DFT results

PBE+D3(BJ) gives B2 AuMg (Pm-3m) a density of states within about 0.2 eV of the Fermi level of 0.271 states/eV per atom and a mean Fermi velocity of 13.06 10⁵ m/s.
LDA (VWN) gives SiTe$_2$ (P-3m1, no. 164) a density of states within about 0.2 eV of the Fermi level of 0.488 states/eV per atom and a mean Fermi velocity of 5.565 10⁵ m/s.
DFT-r2SCAN predicts that the (11-20) surface of AuCuSn2 (P-6m2) (6.3 Å film) (remark: doubtful) has a density of states within about 0.2 eV of the Fermi level of 0.394 states/eV per atom.
DFT-r2SCAN predicts that the (010) surface plane of RuZrP (Pnma, no. 62) (film 3.9 angstroms in thickness) has a density of states within about 0.2 eV of the Fermi level of 0.745 states/eV per atom.
DFT-PBEsol predicts that a (001) film of Fe$_3$Mn$_2$ (approximately 13 Å thick, {310} in cubic notation, with titanium replacing the outermost manganese) (remark: doubtful) has a density of states within about 0.2 eV of the Fermi level of 1.114 states/eV per atom, a spin polarisation near the Fermi level of 31.61 % and a largest spin moment on one atom of 2.123 μB.
DFT-PBEsol gives the (001) surface plane of WNb$_2$ (Fmmm, no. 69) (film 13.7 angstroms in thickness) a density of states within about 0.2 eV of the Fermi level of 0.917 states/eV per atom.
PBE+D3(BJ) gives the (11-20) surface of Li4Ag2PbBi (R3m) (11.8 Å film) (remark: doubtful) a density of states within about 0.2 eV of the Fermi level of 0.259 states/eV per atom.
RPBE gives the (11-20) surface plane of RuBiO$_3$ (R3c, no. 161) (film 5.8 angstroms in thickness) a density of states within about 0.2 eV of the Fermi level of 0.657 states/eV per atom.